{"formula": "rock-salt Al0.75Sc0.25N with 12.5% of the cations replaced by Be and 4.17% of the N atoms removed for charge neutrality", "case": "σ = 0, single SQS configuration, Al30Sc12Be6N46", "xc": "r²SCAN+rVV10", "effective CN of N": 5.0, "average bond length lav of N [angstrom]": 2.005}
{"formula": "Ga-doped rocksalt Al0.67Sc0.33N with 50% of the cation sites substituted", "case": "σ = 0, single SQS configuration, Ga24Sc16Al8N48", "xc": "r²SCAN+rVV10", "effective CN of N": 5.9, "average bond length lav of N [angstrom]": 2.136}
{"formula": "Ti/C co-substituted zinc-blende Al0.67Sc0.33N with cation-site Ti and anion-site C fractions of 4.17% and 4.17% respectively", "case": "σ = 0, single SQS configuration, Al30Sc16Ti2C2N46", "xc": "r²SCAN+rVV10", "effective CN of N": 3.8, "average bond length lav of N [angstrom]": 1.956, "effective CN of C": 4.0, "average bond length lav of C [angstrom]": 1.982}
{"formula": "Zn/Zr co-doped zinc-blende AlN (4.17% Zn and 4.17% Zr, as fractions of cation sites)", "case": "σ = 0, single SQS configuration, Al44Zn2Zr2N48", "xc": "r²SCAN+rVV10", "effective CN of N": 3.9, "average bond length lav of N [angstrom]": 1.901}
{"formula": "wurtzite Al0.75Sc0.25N with Mg on 4.17% of the cation sites and O on 4.17% of the anion sites", "case": "stress-free, one quasi-random Al34Sc12Mg2N46O2 cell", "xc": "r²SCAN+rVV10", "effective CN of N": 3.8, "average bond length lav of N [angstrom]": 1.931, "effective CN of O": 3.7, "average bond length lav of O [angstrom]": 1.959}
{"formula": "zinc blende GaN with Sr on 25% of the cation sites and Sn on 25% of the cation sites", "case": "stress-free, one quasi-random Ga24Sr12Sn12N48 cell", "xc": "r²SCAN+rVV10", "effective CN of N": 3.1, "average bond length lav of N [angstrom]": 2.015}
{"formula": "Ca/Ti co-doped zinc-blende AlN (8.33% Ca and 8.33% Ti, as fractions of cation sites)", "case": "σ = 0, single SQS configuration, Al40Ca4Ti4N48", "xc": "r²SCAN+rVV10", "effective CN of N": 3.8, "average bond length lav of N [angstrom]": 1.907}
{"formula": "wurtzite Al0.67Sc0.33N with Ti on 18.8% of the cation sites and compensating vacancies on 6.25% of the cation sites", "case": "stress-free, one quasi-random Al20Sc16Ti9N48 cell", "xc": "r²SCAN+rVV10", "effective CN of N": 3.9, "average bond length lav of N [angstrom]": 1.989}
{"formula": "wurtzite Ga0.75Sc0.25N with La on 12.5% of the cation sites", "case": "stress-free, one quasi-random Ga30Sc12La6N48 cell", "xc": "r²SCAN+rVV10", "effective CN of N": 3.6, "average bond length lav of N [angstrom]": 2.010}
{"formula": "zb-Al0.75Sc0.25N:La with La on 16.7% of cation sites", "case": "σ = 0, single SQS configuration, Al28Sc12La8N48", "xc": "r²SCAN+rVV10", "effective CN of N": 3.4, "average bond length lav of N [angstrom]": 1.977}
{"formula": "zb-Al0.75Sc0.25N:Ga with Ga on 50% of cation sites", "case": "σ = 0, single SQS configuration, Ga24Sc12Al12N48", "xc": "r²SCAN+rVV10", "effective CN of N": 3.9, "average bond length lav of N [angstrom]": 1.963}
{"formula": "wurtzite-type Al0.75Sc0.25N with gadolinium substituted on 4.17% of the cation sites", "case": "σ = 0, single SQS configuration, Al34Sc12Gd2N48", "xc": "r²SCAN+rVV10", "effective CN of N": 3.7, "average bond length lav of N [angstrom]": 1.938}
{"formula": "wz-AlN:Ca,V with 33.3% Ca and 16.7% V as percentages of all cation sites", "case": "σ = 0, single SQS configuration, Al24Ca16V8N48", "xc": "r²SCAN+rVV10", "effective CN of N": 2.8, "average bond length lav of N [angstrom]": 1.891}
{"formula": "wurtzite-type Al0.75Sc0.25N containing Ge at 6.25% of cation sites and charge-balancing cation vacancies at 2.08% of cation sites", "case": "σ = 0, single SQS configuration, Al32Sc12Ge3N48", "xc": "r²SCAN+rVV10", "effective CN of N": 3.7, "average bond length lav of N [angstrom]": 1.925}
{"formula": "rs-Al0.67Sc0.33N doped with 2.08 cation% Mg and 2.08 anion% O", "case": "σ = 0, single SQS configuration, Al31Sc16MgN47O", "xc": "r²SCAN+rVV10", "effective CN of N": 5.8, "average bond length lav of N [angstrom]": 2.095, "effective CN of O": 5.0, "average bond length lav of O [angstrom]": 2.098}
{"formula": "Al0.67Sc0.33N, layered hexagonal, buckling suppressed by constraint, Ga dopant on 8.33% of cation sites", "case": "pinned to the wurtzite polymorph's (0001) surface mesh, biaxial in-plane strain of 0%, cation disorder from a single Al28Sc16Ga4N48 SQS", "xc": "r²SCAN+rVV10", "effective CN of N": 3.6, "average bond length lav of N [angstrom]": 1.910}
{"formula": "B1-phase GaN with Zn occupying 6.25% and Mo occupying 2.08% of cation sites", "case": "σ = 0, single SQS configuration, Ga44Zn3MoN48", "xc": "r²SCAN+rVV10", "effective CN of N": 5.9, "average bond length lav of N [angstrom]": 2.106}
{"formula": "zb-Al0.67Sc0.33N:La with La on 16.7% of cation sites", "case": "σ = 0, single SQS configuration, Al24Sc16La8N48", "xc": "r²SCAN+rVV10", "effective CN of N": 3.4, "average bond length lav of N [angstrom]": 1.998}
{"formula": "wz-GaN:Ca,Ge with 16.7% Ca and 16.7% Ge as percentages of all cation sites", "case": "σ = 0, single SQS configuration, Ga32Ca8Ge8N48", "xc": "r²SCAN+rVV10", "effective CN of N": 3.5, "average bond length lav of N [angstrom]": 1.947}
{"formula": "layered hexagonal (held flat) AlN with Zn on 8.33% of the cation sites and Si on 8.33% of the cation sites", "case": "clamped to the wurtzite phase's (0001) plane at 0% biaxial strain, one quasi-random Al40Zn4Si4N48 cell", "xc": "r²SCAN+rVV10", "effective CN of N": 3.4, "average bond length lav of N [angstrom]": 1.814}
{"formula": "Zn/V co-doped zinc-blende AlN (33.3% Zn and 16.7% V, as fractions of cation sites)", "case": "σ = 0, single SQS configuration, Al24Zn16V8N48", "xc": "r²SCAN+rVV10", "effective CN of N": 3.6, "average bond length lav of N [angstrom]": 1.895}
{"formula": "wz-AlN:Zn,Sn with 8.33% Zn and 8.33% Sn as percentages of all cation sites", "case": "σ = 0, single SQS configuration, Al40Zn4Sn4N48", "xc": "r²SCAN+rVV10", "effective CN of N": 3.9, "average bond length lav of N [angstrom]": 1.911}
{"formula": "HfO2:Ta,N (Pbcn, Ta cation fraction 6.25%, N anion fraction 3.12%)", "case": "σ = 0, single SQS configuration, Hf30Ta2O62N2", "xc": "r²SCAN+rVV10", "effective CN of N": 2.5, "average bond length lav of N [angstrom]": 1.993}
{"formula": "Mg/Zr co-doped zinc-blende GaN (16.7% Mg and 16.7% Zr, as fractions of cation sites)", "case": "σ = 0, single SQS configuration, Ga32Mg8Zr8N48", "xc": "r²SCAN+rVV10", "effective CN of N": 3.9, "average bond length lav of N [angstrom]": 1.989}